DFT results

Within PBEsol, Co₂Ni₅ (Immm) (uniaxial [100] strain of -1%) is found to have a longest distance from Ni to its first shell of neighbours of 2.458 Å and a mean transverse strain of 0.287 %.
Sb₂SeTe₂ (R3m) (uniaxial [112̄0] strain of +1%) was studied in PET-OMat-S+D3(BJ) (machine-learned potential), where its energy relative to the unstrained cell equals 0.384 meV/atom and its uniaxial stress, positive in tension equals 0.411 GPa.
InGaNAs (P3m1) (uniaxial [112̄0] strain of -1.2%) was studied in MACE-MPA-0 (machine-learned potential), where its volume equals 20 Å³ per atom.
ordered AuCl₀.₅Br₀.₅ (P4/mmm) was studied in r²SCAN+D3(BJ), where its volume equals 21 Å³ per atom.
ordered Hf₀.₅Zr₀.₅Se₁.₅S₁.₅ (Pm) was studied in PBE+D3(BJ), where its energy of formation equals -1.2 eV per atom.
CoAl (R3̄m) (C2/m-ordered) was studied in PBE, where its lattice constant c equals 13.13 Å, its density equals 5.739 g/cm³ and its mean distance to the nearest neighbour equals 2.500 Å. In the lab, CoAl (Pm-3m) shows a density of 6.07 g/cm³ (pycnometric).
Within PBE, ordered Al₀.₅In₀.₅P₀.₅As₀.₅ (R3m) (+1.6% (112̄0) biaxial strain) is found to have a mean electron mass of 0.07 electron masses.
Within r²SCAN, ordered Zr₀.₂₅Ti₀.₇₅Si (P2₁/m) is found to have a shortest distance from Zr to its first shell of neighbours of 2.642 Å and a longest distance from Zr to its first shell of neighbours of 2.853 Å.
B4 ZnO (uniaxial [112̄0] strain of -1%) was studied in PET-MAD-S 1.6 (machine-learned potential), where its energy relative to the unstrained cell equals 0.491 meV/atom and its uniaxial stress, positive in tension equals -1.251 GPa.
KSbCrO₄ (R3̄) was studied in r²SCAN, where its net moment equals 0.4 μB per atom.
AgCuAl₂S₄ (I4̄) was studied in PBE, where its elastic constant C13 equals 60.81 GPa, its elastic constant C33 equals 95.71 GPa, its elastic constant C44 equals 35.54 GPa, its Poisson's ratio (Hill average) equals 0.331, its longitudinal speed of sound in a polycrystal equals 5.448 km/s and its transverse speed of sound in a polycrystal equals 2.735 km/s.
La₂ScAlO₆ (P4/mmm) was studied in PBEsol, where its mean electron mass equals 0.56 electron masses.